Q: What does HSE06 on r2SCAN geometries give for InAs (F-43m) with Cd replacing 3.7% of the In atoms (6.6×10²⁰ cm⁻³) (periodic doping, neutral charge state, lattice vectors held at pristine r2SCAN+rVV10 values, SOC off) (remark: not checked against measurements)?
A: The carrier group velocity at the Fermi surface divided by that of the pristine host band, corrected for the array's zone folding is 1, the Bloch character of the unfolded band at the Fermi energy is 95 %, the Cd character of the band at the Fermi surface is 2.7 % and the Fermi-surface band character from the original atom on the dopant site, before substitution is 1.0 %.

Task: estimate the RPBE ΔSCF on r2SCAN+rVV10 geometries result for a C atom (in CHO2; bonded to 2 O, and to Rh of the surface) of reacted HCOOH (split into CHO2 (on Rh) and H (on Rh)) on bare Rh(111) (coverage 1.01 per nm²) (remark: not checked against measurements; other products may be lower).
Answer: work-function-corrected C 1s binding-energy shift (φ of the adsorbate-free surface added) relative to C coordinated by H and 2 O in the free HCOOH molecule -3.75 eV

Task: estimate the r2SCAN ΔSCF result for Bi<sub>Hf</sub> in monoclinic hafnium oxide [P2<sub>1</sub>/c] (charge +1, atom: O with 1 Bi at 2.14 Å and 3 Hf at 2.19 to 2.28 Å, 2.1 Å from the defect) (remark: such values missed their lab check).
Answer: O 1s XPS chemical shift vs. the equivalent site in the defect-free crystal 0.42 eV, O 1s core-level shift with respect to the site-averaged pristine bulk value 0.66 eV, O 1s BE shift due to initial-state effects, relative to the same lattice site in the pristine bulk 0.86 eV and final-state contribution to the O 1s core-level shift relative to the same site in the perfect crystal -0.44 eV

Q: What does r2SCAN+rVV10 give for the 180° domain wall on (31-40) in wurtzite AlP (an IDB* with a kink every 3½ cells, whose step moves those kinks) (remark: this method missed its lab check)?
A: The expansion normal to the domain wall is 7 pm.

Q: What does HSE06 on r2SCAN geometries give for an O atom (bonded to 1 In, 1 Ga and 2 Zn; 2.65 Å from the defect) at an O vacancy holding one H (charge -1; as H on metal; the missing O was bonded to 2 In, 1 Ga and 1 Zn; nearest metals In at 1.6 Å, In at 2.0 Å, Zn at 2.2 Å, Ga at 3.3 Å and Ga at 3.4 Å) in InGaZnO<sub>4</sub> in the amorphous phase (remark: such values missed their lab check; a learned potential made the glass; metals trap two of the electrons, and in HSE06 such forms are almost never as stable as charge +1; the sign means little, as η is near 1)?
A: The C_Q(¹⁷O) is 3.92 MHz.

Task: estimate the r2SCAN result for Mo at the Σ7 (21-30)[0001] symmetric tilt grain boundary in hcp Ru (substituting on the most compressed Ru site, one solute atom per 0.61 nm²) (remark: this method missed its lab check).
Answer: ΔE<sub>seg</sub> (bulk Ru substitutional reference, negative = exothermic segregation) -0.16 eV

Q: What does PBE0-D3(BJ)//ωB97X-D3(BJ) give for gaseous Rh(thd)⁻ (doublet, anion of: (2,2,6,6-tetramethyl-3,5-heptanedionato)rhodium) (remark: a ground state's spin is unsure)?
A: The relative electronic energy of the quartet state (doublet = 0) is 0.03 eV.

Q: What does r2SCAN+rVV10 give for the reaction HfCl4 → HfCl3* + Cl* at a full inhibitor layer of acetylacetone (enol) (bound by Hacac → C5H7O2* + H*; 2.6 per nm²) on clean (001) surface of C54-type TiSi<sub>2</sub> (A = 1.57 nm² per cell) (remark: an unconfirmed saddle; other bonds change too; the inhibitors move aside, over an unknown barrier; the slab has a lower form)?
A: The Bader charge on the reacting Hf atom in the transition state is 2.31 e and the Bader charge on the reacting Cl atom in the transition state is -0.68 e.

Task: estimate the PBEsol result for the band of the Si-H stretch of SiH bonded to Ge and two Si (one mode per cell) at the reacting site after the step SiH2Cl* → SiH* + HCl(g) (at two bonded surface atoms (Ge-SiH2Cl and Ge-H)) on otherwise H-covered Si(110) (1.3 nm² cell) (remark: not checked against measurements; the product may have lower forms; rough, from few k-points).
Answer: infrared intensity per cell, sum of the two in-plane polarizations 70 km/mol

Task: estimate the ωB97X-D3(BJ) result for the transition state of the gas-phase abstraction reaction between SiH<sub>2</sub>(CH<sub>3</sub>)<sub>2</sub> and OH to give SiH(CH<sub>3</sub>)<sub>2</sub> and H<sub>2</sub>O (doublet reaction channel).
Answer: length of the breaking Si–H bond 1.50 Å, Mayer bond order for the Si-H bond being cleaved 0.92, forming O–H bond length 2.68 Å and MBO of the forming O–H bond 0.00

Q: What does B2GP-PLYP-D3(BJ)//ωB97X-D3(BJ) give for gaseous TeCl(NHMe) (name: chloro(methylamido)tellurium) (remark: not checked against measurements)?
A: The vertical ionization energy is 8.38 eV, the adiabatic ionization energy is 8.06 eV, the electron affinity (vertical) is 0.12 eV, the electron affinity (adiabatic) is 1.46 eV and the anion vertical detachment energy is 2.92 eV.

Q: What does PBEsol give for the band of the rock of NH2 bonded to Al (3 modes per cell) at the reacting site after the step N-H* + MoO2Cl2 → N-MoO2Cl* + HCl on AlN(10-10) slab with a single H adsorbed on every top-layer N and a single NH<sub>2</sub> on every top-layer Al (in-plane cell area of 0.9 nm²) (remark: the product may have lower forms; less sure, as it couples to atoms that were held)?
A: The intensity-weighted centroid of the harmonic frequencies is 745 cm⁻¹.

Task: estimate the HSE06-D3//r2SCAN+rVV10 result for acetic acid adsorbed on amorphous SiO2 with 4.1 F per nm² (molecularly adsorbed at 0.69 per nm²) (remark: not checked against measurements; one small patch, and a learned potential made the glass; the surface is metastable, as it has a lower form).
Answer: adsorption energy E<sub>ads</sub> (negative = exothermic) -0.57 eV

Q: What does ωB97M-V//r2SCAN+rVV10 give for (2,4-dimethylpentadienyl)(ethylcyclopentadienyl)ruthenium adsorbed on amorphous Si2N2O with 1.7 NH2, 3.4 OH and 3.4 NH per nm² (coverage 0.85 per nm², intact) (remark: not checked against measurements; one small patch, and a learned potential made the glass; the surface is metastable, as it has a lower form)?
A: The adsorption energy E<sub>ads</sub> (negative = exothermic) is -1.07 eV.

Q: What does optB88-vdW//rev-vdW-DF2 give for the reaction MoI4* + SiI3* → MoI3* + SiI4* on Si-terminated tetragonal MoSi2(112) (remark: this method puts whole depositions too far uphill; an adsorbate has partly split)?
A: The energy change of the surface reaction, each species adsorbed on its own is -1.32 eV.

Q: What does r2SCAN give for neutral V<sub>Ta</sub> in Ta (tantalum) [Im-3m] (remark: not checked against measurements)?
A: The energy of formation is 3.17 eV.